DFT results

vacant O site near the boundary between non-crystalline Al2O3 and non-crystalline InGaZn4O7, distance to interface 1 = 1.0 Å, in a-InGaZn4O7, nearest neighbors 1 × Al, 2 × Ga, 1 × Zn by HSE06 (remark: one site in one model; this method missed its lab check) -> isotropic Ga-69 hyperfine coupling of the atom with the most spin (charge state +1) 3524.7 MHz
initially bare β-Si3N4(10-10), after adsorbing 1.5 HF per nm², 1.32 nm² cell by r2SCAN+rVV10 (remark: a rebuilt layer, which a real surface needn't reach) -> mean Bader charge before the modification (surface N bonded to 1 H of the added atoms) -2.28 e, mean Bader charge after the modification (surface N bonded to 1 H of the added atoms) -2.04 e, mean length of the intact back bonds to Si before the modification (surface N bonded to 1 H of the added atoms) 1.614 Å, mean length of the intact back bonds to Si after the modification (surface N bonded to 1 H of the added atoms) 1.690 Å
CH3C adsorbed on the Al/Co-terminated CoAl(110) surface by rev-vdW-DF2 -> shortest bond from adsorbate C to surface Co 1.83 Å, shortest bond from adsorbate C to surface Al 2.41 Å, C-C bond length within the adsorbate 1.49 Å, C-H bond length within the adsorbate 1.10 Å
near-interface N dangling bond with three Ga back bonds for Si3N4 on polar-oriented Al0.25Ga0.75N, 0.9 Å into the Al0.25Ga0.75N from interface 2, the N face, (000-1), of Al0.25Ga0.75N against Si3N4, total charge 0, reaction: N• + H2 → N-H + H by RPBE (remark: one path at one site in one model; the released atom ends up bonded, not free; the start is hardly a minimum; not checked against measurements) -> reaction energy (final less initial state) -1.03 eV